[PBEsol] rutile-type CaBr2 in P42/mnm, +2% uniaxial strain along [110], other dimensions held: hole eff. mass (directional harmonic avg.) = 1.676 m_0, ΔE vs. the undeformed cell = 2.110 meV per atom, uniaxial stress (tension positive) = 1.081 GPa
[PBE] SnWO5 in Pmn21, #31, +1.5% axial strain in the [100] direction: hole eff. mass (directional harmonic avg.) = 2.513 m_0, ΔE vs. the undeformed cell = 2.104 meV per atom, uniaxial stress (tension positive) = 3.200 GPa
[PBE+D3] MgHgS2 in R3m: hole eff. mass (directional harmonic avg.) = 0.299 m_0, Voigt–Reuss–Hill shear modulus = 14.56 GPa, E_VRH = 40.37 GPa, C11 = 84.83 GPa, C12 = 50.85 GPa
[PBE] Cd2AlNbS6 in R3, #146, (11-20)-plane biaxial strain: +1.5%, cell clamped out of plane (remark: doubtful): hole eff. mass (directional harmonic avg.) = 0.415 m_0
[rev-vdW-DF2] GaScO3 in Cm, #8, +5.4% [001]/[010] shear strain (remark: doubtful): hole eff. mass (directional harmonic avg.) = 2.014 m_0
[PBEsol] Ba2YPaO6 in Fm-3m, #225 (remark: doubtful: the result may have an error that comes from the set-up or the analysis): hole eff. mass (directional harmonic avg.) = 0.965 m_0
[PBE] K2TaSbO6 in Fm-3m, #225 (remark: doubtful): hole eff. mass (directional harmonic avg.) = 1.394 m_0
[PBE] ordered In0.5Ga0.5P in P3m1, #156: hole eff. mass (directional harmonic avg.) = 0.182 m_0
[r2SCAN] Ca2H3AsO6 in P-62m (remark: doubtful: two programs disagree under PBEsol): hole eff. mass (directional harmonic avg.) = 1.349 m_0, C44 = -47.77 GPa
[r2SCAN] AgBr in F-43m, #216, +0.5% (001) biaxial strain: hole eff. mass (directional harmonic avg.) = 0.649 m_0, ΔE vs. the undeformed cell = 0.036 meV per atom, mean biaxial stress (tension positive) = 0.031 GPa; vs observed: unstrained AgBr (Fm-3m): hole mass = 1.11 m_e (weighted average)
[PBE] CsKTeCl6 in F-43m, #216, (111)-plane biaxial strain: +4.5%, cell clamped out of plane: hole eff. mass (directional harmonic avg.) = 2.854 m_0, ΔE vs. the undeformed cell = 3.167 meV per atom, mean biaxial stress (tension positive) = 0.630 GPa
[TPSS] ordered Sn0.5Ge0.5C7 in P-4m2, #115: hole eff. mass (directional harmonic avg.) = 0.369 m_0
[PBEsol] In2GaAl3N6 in Cm: hole eff. mass (directional harmonic avg.) = 0.593 m_0
[LDA] WO3 in P4/nmm, -3% biaxial strain in the (001) plane (remark: doubtful): hole eff. mass (directional harmonic avg.) = 1.551 m_0
[PBE] GaAlAsP in Pm, #6, -4.5% axial strain in the [010] direction: hole eff. mass (directional harmonic avg.) = 0.226 m_0
[optB88-vdW] ordered Ga0.5In1.5O3 in Pm, #6 (remark: doubtful): hole eff. mass (directional harmonic avg.) = 2.034 m_0